MACE-MPA-0 (machine-learned potential) gives tetragonal O<sub>6</sub>RuSr<sub>2</sub>Ti in I4/m a lowest optical-branch frequency at the BZ center (negative for an imaginary mode) of 10.63 1/cm.
MS2 predicts that tetragonal Ba<sub>4</sub>O<sub>5</sub>Pb in I4/mmm (remark: doubtful: it includes the strain energy of another functional's geometry) has an E<sub>form</sub> of -2.30 eV per atom.
DFT-PBEsol predicts that Ga8P3As5 in P2 has a m<sub>h</sub>* (harmonic average over directions) of 0.129 m0.
DFT (LDA) gives Al2NP in P3m1 (remark: without LO-TO splitting) a top zone-centre optical mode of 651 1/cm.
DFT-PBEsol predicts that a 2D sheet of BiSbSe<sub>3</sub> has an electron affinity of 5.05 eV.
DFT-PBEsol gives Li2Ca4ZnCd in R-3m (+1.5% biaxial strain in the (0001) plane) a calculated VBM–CBM gap of 0.00 eV.
GFN1-xTB (tight binding) predicts that In3P2As in Pmn21 has an isotropic shear modulus μ (Hill approximation) of 20.90 GPa, a VRH Young's modulus of 56.39 GPa, a maximum phonon frequency at Γ (simulation cell) of 348.2 1/cm, a ΔE relative to the Pmm2 configuration of 4.121 meV atom⁻¹, a Poisson's ratio (Hill) of 0.349 and a Vickers hardness H<sub>V</sub> from an empirical formula of 3.155 GPa.
HSEsol predicts that monoclinic HNaO<sub>5</sub>Zr<sub>2</sub> in Cm (at the lattice parameters of NaHTi<sub>2</sub>O<sub>5</sub>) has a calculated smallest direct gap of 3.699 eV.
HSE06@PBE gives a 2D sheet of moly disulfide (MoS<sub>2</sub>) an electron affinity of 3.89 eV.
DFT-PBEsol predicts that InAlAsSb in R3m (+2.25% shear strain between [0001] and [11-20]) has an average nearest-neighbour interatomic distance of 2.608 Å, a minimum first-shell distance around Al of 2.568 Å and a distance from aluminum to the furthest atom in its first coordination sphere of 2.658 Å.
DFT-r2SCAN predicts that orthorhombic HfSi<sub>4</sub>TiZr<sub>2</sub> in Pmm2 has a calculated VBM–CBM gap of 0.00 eV.
DFT-PBEsol gives trigonal CGaSiTa in P3m1 (at p = 1.5 GPa) a calculated VBM–CBM gap of 0.00 eV.